First-principles data

cobalt metal (Co) (P6_3/mmc, No. 194), He_i diffusion, ferromagnetic, in the slowest direction, within the (001) plane
functional: RPBE + harmonic transition-state theory
remark: not checked against measurements; rough, as the barrier is comparable to kT; most of the impurity would be trapped at vacancies, so a measured diffusivity would be lower
log10 of the diffusivity in m²/s (100 °C): -8.5
log10 of the diffusivity in m²/s (400 °C): -7.7
log10 of the diffusivity in m²/s (800 °C): -7.4
activation energy of diffusion (Arrhenius slope at 400 °C): 0.13 eV
log10 of the diffusion prefactor D0 in m²/s (400 °C): -6.8

Pd2Si (P-62m), He migration by the interstitial mechanism, in the slowest direction, along [001]
functional: PBEsol + harmonic transition-state theory on rescaled r2SCAN geometries and vibrations
remark: not checked against measurements
log10 of the diffusivity in m²/s (100 °C): -31.6
log10 of the diffusivity in m²/s (400 °C): -20.0
log10 of the diffusivity in m²/s (800 °C): -14.7
activation energy of diffusion (Arrhenius slope at 400 °C): 1.93 eV
log10 of the diffusion prefactor D0 in m²/s (400 °C): -5.6

AlN2Ti (I4_1/amd, No. 141), I_i diffusion, at rest I takes a site of N and pushes that atom out, in the fastest direction, within the (001) plane
functional: r2SCAN+rVV10 + harmonic transition-state theory on rescaled r2SCAN geometries and vibrations
remark: not checked against measurements; the small cell strains the interstitial, raising its energy; the small cell strains the saddle, raising its energy; one saddle of the network is mostly a move of host atoms, with an assumed prefactor; a lower path may have been missed; most of the impurity would be trapped at vacancies, so a measured diffusivity would be lower; reaching this path from the most stable site may cost more
log10 of the diffusivity in m²/s (100 °C): -62.3
log10 of the diffusivity in m²/s (400 °C): -37.9
log10 of the diffusivity in m²/s (800 °C): -26.5
activation energy of diffusion (Arrhenius slope at 400 °C): 4.07 eV
log10 of the diffusion prefactor D0 in m²/s (400 °C): -7.4

ZrN (Fm-3m), S migration by the interstitial mechanism, at rest S takes a site of N and pushes that atom out
functional: PBEsol + harmonic transition-state theory on rescaled r2SCAN geometries and vibrations
remark: not checked against measurements; the lowest interstitial has a host atom off its site, which may take a high barrier to reach; in the undisturbed crystal it would dissolve less, bind to vacancies much more strongly and perhaps move faster; the small cell strains the interstitial, raising its energy; the small cell strains the saddle, raising its energy; a lower path may have been missed; most of the impurity would be trapped at vacancies, so a measured diffusivity would be lower
log10 of the diffusivity in m²/s (100 °C): -52.0
log10 of the diffusivity in m²/s (400 °C): -32.2
log10 of the diffusivity in m²/s (800 °C): -23.0
activation energy of diffusion (Arrhenius slope at 400 °C): 3.30 eV
log10 of the diffusion prefactor D0 in m²/s (400 °C): -7.4

an extra S atom in amorphous Ti42Si8N50, mean over cells, no tunneling
functional: PBEsol + harmonic transition-state theory on rescaled r2SCAN geometries and vibrations
remark: not checked against measurements; the glass itself settled at a site, which makes this unsure; a most stable site has a host atom moved to another place, and a lower one may have been missed; mostly host atoms move at a saddle, so the prefactor is poor; a cell of the glass isn't fully settled; the settled glass's own saddles weren't calculated, which makes the barrier unsure; a site's energy may be too low, if the glass itself settled; for H in metallic glasses such barriers are mostly above the measured ones; a learned potential made the glass; may be off by several orders of magnitude
log10 of the diffusivity in m²/s (25 °C): -69.7
log10 of the diffusivity in m²/s (100 °C): -57.1
log10 of the diffusivity in m²/s (400 °C): -34.6

titanium disilicide (TiSi2) (Cmcm, No. 63), S_i diffusion, on the way S takes a site of Si and pushes that atom out, in the fastest direction, along [001]
functional: RPBE + harmonic transition-state theory on rescaled r2SCAN geometries and vibrations
remark: not checked against measurements; an unconverged hop may be higher; most of the impurity would be trapped at vacancies, so a measured diffusivity would be lower
log10 of the diffusivity in m²/s (100 °C): -16.7
log10 of the diffusivity in m²/s (400 °C): -12.1
log10 of the diffusivity in m²/s (800 °C): -10.0
activation energy of diffusion (Arrhenius slope at 400 °C): 0.76 eV
log10 of the diffusion prefactor D0 in m²/s (400 °C): -6.5

additional Br atom in a-Ti42Si8N50, mean over cells, no tunneling
functional: r2SCAN + harmonic transition-state theory
remark: not checked against measurements; the glass itself settled at a site, which makes this unsure; a most stable site has a host atom moved to another place, and a lower one may have been missed; an unconverged hop may be higher; leaves out a cell with no converged saddle; for H in metallic glasses such barriers are mostly above the measured ones; a learned potential made the glass; may be off by several orders of magnitude
log10 of the diffusivity in m²/s (25 °C): -89.6
log10 of the diffusivity in m²/s (100 °C): -73.0
log10 of the diffusivity in m²/s (400 °C): -43.6

N5Ta4 (I4/m, No. 87), H_i diffusion, no tunneling, in the slowest direction, nearly isotropic
functional: PBEsol + harmonic transition-state theory on rescaled r2SCAN geometries and vibrations
remark: not checked against measurements
log10 of the diffusivity in m²/s (100 °C): -32.3
log10 of the diffusivity in m²/s (400 °C): -20.4
log10 of the diffusivity in m²/s (800 °C): -14.9
activation energy of diffusion (Arrhenius slope at 400 °C): 1.97 eV
log10 of the diffusion prefactor D0 in m²/s (400 °C): -5.6

an extra N atom in amorphous Ta4N, mean over cells, no tunneling
functional: r2SCAN + harmonic transition-state theory
remark: not checked against measurements; exchange with the host's own atoms wasn't searched, and may be easier; for H in metallic glasses such barriers are mostly above the measured ones; a learned potential made the glass; may be off by several orders of magnitude
log10 of the diffusivity in m²/s (25 °C): -43.0
log10 of the diffusivity in m²/s (100 °C): -35.6
log10 of the diffusivity in m²/s (400 °C): -22.6

scandium trialuminide (Al3Sc) (Pm-3m, No. 221), Br_i diffusion, at rest Br takes a site of Al and pushes that atom out
functional: RPBE + harmonic transition-state theory on rescaled r2SCAN geometries and vibrations
remark: not checked against measurements; the small cell strains the saddle, raising its energy; most of the impurity would be trapped at vacancies, so a measured diffusivity would be lower
log10 of the diffusivity in m²/s (100 °C): -26.0
log10 of the diffusivity in m²/s (400 °C): -17.8
log10 of the diffusivity in m²/s (800 °C): -14.0
activation energy of diffusion (Arrhenius slope at 400 °C): 1.37 eV
log10 of the diffusion prefactor D0 in m²/s (400 °C): -7.5

tungsten silicide (WSi2) (I4/mmm, No. 139), C_i diffusion, in the fastest direction, within the (001) plane
functional: r2SCAN + harmonic transition-state theory
remark: not checked against measurements; most of the impurity would be trapped at vacancies, so a measured diffusivity would be lower
log10 of the diffusivity in m²/s (100 °C): -17.6
log10 of the diffusivity in m²/s (400 °C): -12.8
log10 of the diffusivity in m²/s (800 °C): -10.6
activation energy of diffusion (Arrhenius slope at 400 °C): 0.80 eV
log10 of the diffusion prefactor D0 in m²/s (400 °C): -6.8

AlIr (Pm-3m, No. 221), Ar_i diffusion
functional: r2SCAN + harmonic transition-state theory
remark: not checked against measurements; the real crystal is probably full of vacancies, unlike this ideal one; the small cell strains the interstitial, raising its energy; the small cell strains the saddle, raising its energy; most of the impurity would be trapped at vacancies, so a measured diffusivity would be lower
log10 of the diffusivity in m²/s (100 °C): -13.0
log10 of the diffusivity in m²/s (400 °C): -10.3
log10 of the diffusivity in m²/s (800 °C): -9.1
activation energy of diffusion (Arrhenius slope at 400 °C): 0.44 eV
log10 of the diffusion prefactor D0 in m²/s (400 °C): -7.0

Hf (P63/mmc), F migration by the interstitial mechanism, in the slowest direction, nearly isotropic
functional: r2SCAN+rVV10 + harmonic transition-state theory on rescaled r2SCAN geometries and vibrations
remark: not checked against measurements
log10 of the diffusivity in m²/s (100 °C): -27.2
log10 of the diffusivity in m²/s (400 °C): -18.0
log10 of the diffusivity in m²/s (800 °C): -13.7
activation energy of diffusion (Arrhenius slope at 400 °C): 1.53 eV
log10 of the diffusion prefactor D0 in m²/s (400 °C): -6.5

molybdenum mononitride (MoN) (Pnma, No. 62), He_i diffusion, in the fastest direction, along [010]
functional: r2SCAN + harmonic transition-state theory
remark: not checked against measurements; most of the impurity would be trapped at vacancies, so a measured diffusivity would be lower
log10 of the diffusivity in m²/s (100 °C): -19.8
log10 of the diffusivity in m²/s (400 °C): -13.8
log10 of the diffusivity in m²/s (800 °C): -11.1
activation energy of diffusion (Arrhenius slope at 400 °C): 0.99 eV
log10 of the diffusion prefactor D0 in m²/s (400 °C): -6.4

nickel (Ni) (Fm-3m, No. 225), B_i diffusion, ferromagnetic
functional: PBEsol + harmonic transition-state theory on rescaled RPBE geometries and vibrations
remark: the same calculation in RPBE missed its lab check on diffusivities
log10 of the diffusivity in m²/s (100 °C): -25.9
log10 of the diffusivity in m²/s (400 °C): -16.9
log10 of the diffusivity in m²/s (800 °C): -12.7
activation energy of diffusion (Arrhenius slope at 400 °C): 1.50 eV
log10 of the diffusion prefactor D0 in m²/s (400 °C): -5.6

zirconium boride (ZrB2) (P6/mmm, No. 191), Cl_i diffusion, in the slowest direction, within the (001) plane
functional: r2SCAN+rVV10 + harmonic transition-state theory on rescaled r2SCAN geometries and vibrations
remark: not checked against measurements; most of the impurity would be trapped at vacancies, so a measured diffusivity would be lower
log10 of the diffusivity in m²/s (100 °C): -22.2
log10 of the diffusivity in m²/s (400 °C): -15.4
log10 of the diffusivity in m²/s (800 °C): -12.3
activation energy of diffusion (Arrhenius slope at 400 °C): 1.13 eV
log10 of the diffusion prefactor D0 in m²/s (400 °C): -7.0